{"compound": "bare TiN(100) vs. amorphous SiO2 (4.1 OH nm⁻²)", "system": "initial uptake of (1-ethyl-1,4-cyclohexadiene)(ethylbenzene)ruthenium after the inhibitor butanethiol (100 Pa; a full layer wherever it stays), precursor partial pressure 10 Pa", "method": "transition-state theory on rev-vdW-DF2//r²SCAN+rVV10 (no better than guessing on published processes)", "remark": "this method missed its lab check on sticking probabilities; first steps on ideal surfaces, not a film's selectivity; one patch of a glass that a learned potential made; the limits are for a further step that takes 1 s or no time; the reference surface relaxed to a lower form; the slab has a lower form; this approach missed its lab check on selectivity; uptake on SiO2 is rough; uptake on TiN(100) may be too low", "lower limit of lg(r_TiN(100)/r_SiO2) at 150 °C": -82.2, "lower limit of lg(r_TiN(100)/r_SiO2) at 250 °C": -66.4, "lower limit of lg(r_TiN(100)/r_SiO2) at 350 °C": -55.6, "log10 of the TiN(100)/SiO2 uptake rate ratio, upper limit, at 150 °C": -76.0, "log10 of the TiN(100)/SiO2 uptake rate ratio, upper limit, at 250 °C": -58.6, "log10 of the TiN(100)/SiO2 uptake rate ratio, upper limit, at 350 °C": -48.4}